1. gas-phase dissociative electron attachment e⁻ + SnF4(NHMe2) → SnF3(NHMe2) + F⁻: B2GP-PLYP-D3(BJ)//ωB97X-D3(BJ) (remark: not checked against measurements) minimum energy thermochemically required for the reaction at 0 K 1.42 eV
2. the gas-phase dissociative ionization e⁻ + GaF2(OH) → GaF(OH) + F⁺ + 2 e⁻: r2SCAN-D4//ωB97X-D3(BJ) (remark: not checked against measurements) minimum energy thermochemically required for the reaction at 0 K 22.65 eV
3. gas-phase dissociative ionization e⁻ + ZnEt2(NMe3) → ZnEt(NMe3) + C2H5⁺ + 2 e⁻: B2GP-PLYP-D3(BJ)//ωB97X-D3(BJ) (remark: not checked against measurements) minimum energy thermochemically required for the reaction at 0 K 10.92 eV
4. gas-phase dissociative electron attachment e⁻ + Hf(NH2)(NMe2) → Hf(NMe2) + NH2⁻: r2SCAN-D4//ωB97X-D3(BJ) (remark: not checked against measurements) minimum energy thermochemically required for the reaction at 0 K 3.64 eV
5. the gas-phase ion-pair formation e⁻ + GaMe → Ga⁺ + CH3⁻ + e⁻: B2GP-PLYP-D3(BJ)//ωB97X-D3(BJ) (remark: not checked against measurements) minimum energy thermochemically required for the reaction at 0 K 8.63 eV
6. gas-phase dissociative ionization e⁻ + As(NMe2) → As⁺ + NMe2 + 2 e⁻: PBE0-D3(BJ)//ωB97X-D3(BJ) (remark: not checked against measurements; a ground state's spin is unsure; an atom's spin-orbit lowering may be too small) minimum energy thermochemically required for the reaction at 0 K 12.02 eV
7. the gas-phase dissociative electron attachment e⁻ + GaMeI2 → GaMeI + I⁻: CCSD(T)//ωB97X-D3(BJ) (remark: not checked against measurements) minimum energy thermochemically required for the reaction at 0 K 0.13 eV
8. the gas-phase dissociative ionization e⁻ + SbOCl → SbO⁺ + Cl + 2 e⁻: r2SCAN-D4//ωB97X-D3(BJ) (remark: not checked against measurements) minimum energy thermochemically required for the reaction at 0 K 11.70 eV
9. gas-phase ion-pair formation e⁻ + CoCl2(OMe2) → CoCl2⁻ + Me2O⁺ + e⁻: ωB97M-V//ωB97X-D3(BJ) (remark: not checked against measurements) minimum energy thermochemically required for the reaction at 0 K 8.08 eV
10. gas-phase DI channel e⁻ + GeHBr → 2e⁻ + GeH⁺ + Br: r2SCAN-D4//ωB97X-D3(BJ) (remark: not checked against measurements) minimum energy thermochemically required for the reaction at 0 K 11.53 eV
11. gas-phase dissociative ionization e⁻ + nBuSH → CH3CH2CH2CHSH⁺ + H + 2 e⁻, parent molecule: 1-butanethiol: r2SCAN-D4//ωB97X-D3(BJ) (remark: not checked against measurements) minimum energy thermochemically required for the reaction at 0 K 10.49 eV
12. ion-pair production in the gas phase (e + InClI2 → InClI⁺ + I⁻ + e): B2GP-PLYP-D3(BJ)//ωB97X-D3(BJ) (remark: not checked against measurements) minimum energy thermochemically required for the reaction at 0 K 7.38 eV
13. gas-phase dissociative electron attachment e⁻ + AlBr3(NCMe) → AlBr2(NCMe) + Br⁻, NCMe: acetonitrile: B2GP-PLYP-D3(BJ)//ωB97X-D3(BJ) (remark: not checked against measurements) minimum energy thermochemically required for the reaction at 0 K 1.30 eV
14. the gas-phase dissociative electron attachment e⁻ + GeH2(NMe2) → GeH2 + NMe2⁻: r2SCAN-D4//ωB97X-D3(BJ) (remark: not checked against measurements) minimum energy thermochemically required for the reaction at 0 K 1.75 eV
15. the gas-phase dissociative electron attachment e⁻ + ZnCl(OAc) → Zn(OAc) + Cl⁻: ωB97M-V//ωB97X-D3(BJ) (remark: not checked against measurements) minimum energy thermochemically required for the reaction at 0 K 0.88 eV
16. the gas-phase ion-pair formation e⁻ + TiF4(NMe3) → TiF4⁻ + NMe3⁺ + e⁻: ωB97M-V//ωB97X-D3(BJ) (remark: not checked against measurements) minimum energy thermochemically required for the reaction at 0 K 6.93 eV
17. gas-phase dissociative electron attachment e⁻ + NiCp2 → NiCp⁻ + Cp: B2GP-PLYP-D3(BJ)//ωB97X-D3(BJ) (remark: not checked against measurements; a ground state's spin is unsure) minimum energy thermochemically required for the reaction at 0 K 2.31 eV
18. the gas-phase dissociative ionization e⁻ + SnH3(SiMe3) → SnH2(SiMe3) + H⁺ + 2 e⁻: PBE0-D3(BJ)//ωB97X-D3(BJ) (remark: not checked against measurements) minimum energy thermochemically required for the reaction at 0 K 16.64 eV
19. gas-phase dissociative ionization e⁻ + TiCl3(SMe) → TiCl3 + SMe⁺ + 2 e⁻: PBE0-D3(BJ)//ωB97X-D3(BJ) (remark: not checked against measurements) minimum energy thermochemically required for the reaction at 0 K 11.73 eV
20. gas-phase dissociative ionization e⁻ + Rh(NH2)(chd) → Rh(chd) + NH2⁺ + 2 e⁻, chd: 1,3-cyclohexadiene: B2GP-PLYP-D3(BJ)//ωB97X-D3(BJ) (remark: not checked against measurements) minimum energy thermochemically required for the reaction at 0 K 14.86 eV
21. gas-phase dissociative attachment (e + RhH(PF3) → PF3⁻ + RhH): B2GP-PLYP-D3(BJ)//ωB97X-D3(BJ) (remark: not checked against measurements) minimum energy thermochemically required for the reaction at 0 K 2.69 eV
22. the gas-phase ion-pair formation e⁻ + YHCl2 → YHCl⁺ + Cl⁻ + e⁻: ωB97M-V//ωB97X-D3(BJ) (remark: not checked against measurements) minimum energy thermochemically required for the reaction at 0 K 8.18 eV
23. the gas-phase dissociative ionization e⁻ + ZrCl3(OCH2CF3) → ZrCl3⁺ + OCH2CF3 + 2 e⁻: B2GP-PLYP-D3(BJ)//ωB97X-D3(BJ) (remark: not checked against measurements) minimum energy thermochemically required for the reaction at 0 K 12.95 eV
24. the gas-phase ion-pair formation e⁻ + Ru(EtCp) → Ru⁺ + EtCp⁻ + e⁻: PBE0-D3(BJ)//ωB97X-D3(BJ) (remark: not checked against measurements; an atom's spin-orbit lowering may be too small) minimum energy thermochemically required for the reaction at 0 K 8.74 eV